[r²SCAN+rVV10] amorphous Si₃N₄ film surface with NH₂ and NH site densities of 4.3 and 4.3 nm⁻², respectively, reaction Mo(CO)6 → Mo(CO)5* + CO at a full inhibitor layer of butanoic acid (bound by nPrCOOH + NH2* → C4H7O2* + NH3; 4.3 per nm²), simulation cell cross-section 1.16 nm² (remark: not checked against measurements; its edge-sharing tetrahedra may be unusually reactive; one patch of a glass that a learned potential made; the slab has a lower form): saddle-point energy relative to the isolated reactants = 1.90 eV, E_a from the adsorbed state = 2.41 eV, change in transition-state energy on inhibition, inhibited minus uninhibited, most favourable site on each surface = 1.36 eV, reaction energy to the adsorbed products, relative to the separated reactants = 1.87 eV, ΔE_r for non-interacting reactants going to non-interacting products = 1.62 eV
[r²SCAN+rVV10] monoclinic ZrO₂, space group P21/c, anion-doped with nitrogen (3.12% of anion sites) and containing 1.56% compensating oxygen vacancies, fully relaxed Zr₃₂O₆₁N₂ supercell: mean Bader net atomic charge on zirconium = 2.67 e, mean Bader net atomic charge on nitrogen = -1.71 e, mean Bader net atomic charge on oxygen = -1.34 e
[HSE06 on r²SCAN geometries] a-InGaZnO₄ (cooling rate 3 K/ps), In atom (neighbours O at 2.06, 2.15, 2.17, 2.18, 2.42 and 2.50 Å; nearest metal In at 3.11 Å; 3.95 Å from the defect) at an O vacancy (charge +1; the missing O was bonded to 2 In, 1 Ga and 1 Zn; nearest metals Ga at 1.5 Å, Zn at 2.0 Å, In at 2.1 Å, In at 2.6 Å and Zn at 3.3 Å) (remark: a learned potential made the glass; this form is never the stable one in HSE06): s-channel spin population in the atom's projector augmented-wave sphere = 0.004 electrons, p component of the local spin magnetization in the PAW sphere = 0.002 electrons, local d spin magnetization in the PAW sphere = 0.002 electrons
[r²SCAN] polar orthorhombic (Pca21) Hf0.5Zr0.5O2 with Sc on 6.25% of the cation sites and Ta on 6.25% of the cation sites, stress-free, one quasi-random Hf14Zr14Sc2Ta2O64 cell, uniform polarization reversal with oxygen crossing the cation planes, through Pbcm (remark: not checked against measurements): transition-state energy for polarization switching, relative to the initial polar state = 157.0 meV per formula unit, energy of the switched state relative to the initial state, with the dopant sites unchanged = 0.8 meV per formula unit, spontaneous polarization P_s (half the switched charge along c) = 68.9 μC/cm²
[r²SCAN+rVV10] isolated slab with 2 metal-atom layers built from bulk ferroelectric Pca21 Hf₀.₅Zr₀.₅O₂ in the (010) orientation, adsorbate-free, polar along c, Hf and Zr ordered in alternate layers (remark: not checked against measurements; the film left that phase as it relaxed, and what it became depends on the search): vertical distance from cation layer 1 to cation layer 2, counted from the surface and averaged over the upper and lower faces = 2.170 Å
[r²SCAN-D4//rev-vdW-DF2] solid Mo(C5H4tBu)2H2, molecular crystal, space group P-1, 2 formula units per primitive cell (remark: the same calculation in rev-vdW-DF2 missed its lab check on differences between like compounds): energy of sublimation in the static-lattice approximation = 107.1 kJ/mol, ΔH_sub(298 K) estimated as ΔE_static − 2RT = 102.1 kJ/mol, D4 term of the sublimation energy excluding zero-point and thermal effects = 73.9 kJ/mol
[harmonic transition-state theory on optB88-vdW//rev-vdW-DF2] Ru(PF₃)₄(ads) → Ru(PF₃)₃(ads) + PF₃(ads) on RuAl(100) with Al termination (remark: the same calculation in rev-vdW-DF2 missed its lab check on barriers; an adsorbate has partly split): base-10 logarithm of the per-site reverse rate constant in s⁻¹ at 300 °C and unit coverages = -14.1
[r²SCAN+rVV10] Cl-covered Ge(110), reaction H(g) + Cl* → HCl(g) (abstraction by a radical) at a surface Ge atom, 1.36 nm² cell (remark: includes the strain of a crowded layer): ZPE(TS) − ZPE(adsorbed state) = -0.02 eV, zero-point energy correction to the transition-state energy relative to the separated reactants = 0.01 eV, zero-point vibrational contribution to ΔE_ads in the pre-reaction state = 0.03 eV, zero-point vibrational energy (ZPVE) correction to the reaction energy between separated reactants and separated products = 0.14 eV